Simulation summary

With PBE, we obtain for Hf₂ZrTiO₈ [Pmm2] (+1% (001) biaxial strain) a calculated band gap E_g of 3.31 eV.